Computed values

compound	case	functional	remark	quadrupole coupling C_Q of ⁶⁷Zn [MHz]
melt-quenched amorphous InGaZnO4 (quench rate 270 K/ps)	Zn atom (bonded to 4 O; 3.87 Å from the defect) at an O vacancy holding one H (charge -1; as H on metal; the missing O was bonded to 1 In, 1 Ga and 2 Zn; nearest metals Zn at 1.8 Å, In at 2.0 Å, Ga at 2.2 Å, Zn at 2.3 Å and In at 3.4 Å)	LAK on r2SCAN geometries	such values missed their lab check; a learned potential made the glass; it may ionize in a larger cell; metals trap two of the electrons, and in HSE06 such forms are almost never as stable as charge +1; includes a lasting rearrangement of the glass	18.7